ωB97M-V//ωB97X-D3(BJ) predicts that the gas-phase dissociation ZnMe(NCO)⁺ → Zn(NCO)⁺ + CH3 (remark: not checked against measurements) has a dissociation energy at 0 K of 2.01 eV.
ωB97M-V//ωB97X-D3(BJ) predicts that the CH2Br⁻ + CH3 dissociation channel of gas-phase C2H5Br⁻ (a loose complex of fragments) (parent molecule: bromoethane) (remark: not checked against measurements) has a dissociation energy at 0 K of 3.44 eV.
ωB97M-V//ωB97X-D3(BJ) predicts that the gas-phase dissociation InMe(NH2)⁻ → InMe⁻ + NH2 (remark: not checked against measurements; a structure keeps a stray imaginary mode) has a dissociation energy at 0 K of 3.02 eV.
ωB97M-V//ωB97X-D3(BJ) gives the gas-phase dissociation GeMe3(NSi2H6)⁺ → GeMe3⁺ + NSi2H6 (remark: not checked against measurements) a dissociation energy at 0 K of 1.96 eV.
ωB97M-V//ωB97X-D3(BJ) predicts that WSCl⁺ → WCl⁺ + S (gas phase) (remark: not checked against measurements) has a dissociation energy at 0 K of 5.07 eV.
ωB97M-V//ωB97X-D3(BJ) gives the gas-phase dissociation S2Cl2⁻ → SSCl + Cl⁻ (parent molecule: disulfur dichloride) (remark: not checked against measurements) a dissociation energy at 0 K of 0.61 eV.
ωB97M-V//ωB97X-D3(BJ) gives the gas-phase dissociation ReO2(OMe)⁺ → ReO(OMe) + O⁺ (remark: not checked against measurements) a dissociation energy at 0 K of 11.38 eV.
ωB97M-V//ωB97X-D3(BJ) gives F⁻ formation from gas-phase SnH3F⁻ by neutral loss of SnH3 (remark: not checked against measurements) a dissociation energy at 0 K of 1.86 eV.
ωB97M-V//ωB97X-D3(BJ) gives the gas-phase dissociation AsOF2⁻ → AsOF⁻ + F (remark: not checked against measurements) a dissociation energy at 0 K of 5.22 eV.
ωB97M-V//ωB97X-D3(BJ) predicts that the reaction SiFClBr2⁺(g) → SiFClBr(g) + Br⁺(g) (remark: not checked against measurements) has a dissociation energy at 0 K of 5.02 eV.
ωB97M-V//ωB97X-D3(BJ) gives the gas-phase dissociation 1,3,5-C6H3F3⁻ → C6H2F3⁻ (SMILES Fc1[c]c(F)cc(F)c1) + H (parent molecule: 1,3,5-trifluorobenzene) (remark: not checked against measurements; the ion is at best metastable) a dissociation energy at 0 K of 1.86 eV.
ωB97M-V//ωB97X-D3(BJ) predicts that the gas-phase dissociation Ti(NMe2)⁺ → Ti⁺ + NMe2 (remark: not checked against measurements; unsure, as CCSD(T) disagrees) has a dissociation energy at 0 K of 3.48 eV.
ωB97M-V//ωB97X-D3(BJ) predicts that the gas-phase dissociation CHF=CH⁻ → CHFC + H⁻ (parent molecule: 2-fluorovinyl radical) (remark: not checked against measurements) has a dissociation energy at 0 K of 4.76 eV.
ωB97M-V//ωB97X-D3(BJ) gives the gas-phase dissociation PH(OMe)⁻ → PH⁻ + OCH3 (remark: not checked against measurements) a dissociation energy at 0 K of 3.18 eV.
ωB97M-V//ωB97X-D3(BJ) gives the gas-phase dissociation ZnEtBr⁻ → ZnBr⁻ + C2H5 (remark: not checked against measurements) a dissociation energy at 0 K of 0.95 eV.
ωB97M-V//ωB97X-D3(BJ) gives gas-phase fragmentation of the LaCl3(C2H4)⁻ anion to LaCl2(C2H4)⁻ and atomic chlorine (remark: not checked against measurements) a dissociation energy at 0 K of 4.90 eV.